crystal	system	method	remark	electron affinity (from the bulk band edge, mean of both faces) [eV]
vacuum-separated HfO2 (112) slab containing 10 cation planes and constructed from the tetragonal structure (space group P42/nmc)	indexed on a 3.6 × 3.6 × 5.2 Å cell, bare	r2SCAN+rVV10	not checked against measurements; it may have no barrier to the lower form; only metastable; the k-mesh can miss a band edge	2.15